First-principles data

Crystal  Case  Functional  Shortest interfacial H–Co bond, adsorbate H to surface Co [Å]  Shortest interfacial H–Si bond, adsorbate H to surface Si [Å]
atomic H adsorbate on the Si termination of CoSi2(111) after preadsorption of Co to an areal density of 5.4 atoms/nm²  slab area 1.12 × 10⁻¹⁴ cm² per cell  rev-vdW-DF2  1.58  1.77